Calculated properties

When the Al(111) surface carrying 7.3 adsorbed fluorine atoms per nm², with no termination before adsorption (0.83 nm² cell) is calculated with r2SCAN+rVV10 (remark: a rebuilt layer, which a real surface needn't reach; from a provisional projection), the pre-modification mean ICOHP of intact back bonds to Al for lifted surface Al coordinated by 3 added F is -2.22 eV and the mean ICOHP of unbroken backbonds to Al after surface modification (lifted surface Al bound to 3 of the added F atoms) is -4.72 eV. We ran r2SCAN+rVV10 on a reorganized amorphous Al2O3 surface with fluorine after HF adsorption to a coverage of 7.2 nm⁻² (1.11 nm² cell) (remark: a rebuilt layer, which a real surface needn't reach; from a provisional projection; one patch of a glass that a learned potential made) and found that its ICOHP before modification, averaged over the intact back bonds between Al and lifted surface O bound to 2 added H is -5.32 eV and its mean ICOHP of unbroken O–Al backbonds after surface modification (lifted surface O bound to 2 added H) is -4.24 eV. We ran r2SCAN+rVV10 on initially bare AlN(10-10), after adsorbing 19.4 H per nm² (0.93 nm² cell) (remark: a rebuilt layer, which a real surface needn't reach; from a provisional projection) and found that its ICOHP before modification, averaged over the intact back bonds between Al and lifted surface N bound to 2 added H is -7.38 eV and its mean ICOHP of unbroken N–Al backbonds after surface modification (lifted surface N bound to 2 added H) is -5.66 eV.